Computed values

a-InGaZnO4 cooled at a rate of 270 × 10¹² K/s, O atom (bonded to 2 In and 1 Ga; 3.26 Å from the defect) at interstitial H (charge -1; as a hydroxyl; nearest metals Zn at 2.5 Å, In at 2.7 Å, Ga at 2.9 Å, In at 3.0 Å and In at 3.0 Å)
functional: DFT (r2SCAN)
remark: not checked against measurements; a learned potential made the glass; it may ionize in a larger cell; metals trap two of the electrons, and in HSE06 such forms are almost never as stable as charge +1; without the cell's charged background, about 0.2 eV higher per unit of positive charge; with the core hole its sign may differ
initial-state O 1s core-level shift (CLS) from the mean O binding energy in the defect-free film: -0.34 eV
change in the atom's initial-state O 1s binding energy on introducing the defect: -0.07 eV